Computed values

HfSnTe4 (space group Cmc2_1); the study of doping limits (r2SCAN+rVV10, against HSE06's band edges); CBM energy minus n-type Fermi-level pinning energy: 0.19 eV; lowest Fermi level attainable by p-type doping, referenced to the VBM: -0.65 eV
ZrGe (space group Cmcm), (101) face; r²SCAN; surface energy: 1.19 J m⁻²